r2SCAN predicts that Pt2Co2V3 (space group Cmmm) has a Fermi-level density of states g(EF) in the presence of SOC of 0.78 per eV per atom and a cohesive energy Ec including the spin-orbit interaction of 5.09 eV atom⁻¹.
r2SCAN gives BiPt5Ni (space group P4/mmm) a Fermi-level density of states g(EF) in the presence of SOC of 0.68 per eV per atom.
r2SCAN gives half-Heusler BiIrHf a Fermi-level density of states g(EF) in the presence of SOC of 0.006 per eV per atom.
r²SCAN+rVV10 predicts that BiAgGeTe3 (space group P2_1/m) has a Fermi-level density of states g(EF) in the presence of SOC of 0.21 per eV per atom.
r2SCAN predicts that IrSnO4 (space group Cmmm) has a Fermi-level density of states g(EF) in the presence of SOC of 0.29 per eV per atom.
r2SCAN gives V3PtC (space group R-3m) a Fermi-level density of states g(EF) in the presence of SOC of 0.37 per eV per atom and a cohesive energy Ec including the spin-orbit interaction of 5.88 eV atom⁻¹.
r2SCAN predicts that CoAuZn6 (space group P-1) has a Fermi-level density of states g(EF) in the presence of SOC of 0.22 per eV per atom.
r²SCAN+rVV10 predicts that PaCs12O7 (space group R-3) has a Fermi-level density of states g(EF) in the presence of SOC of 0.18 per eV per atom.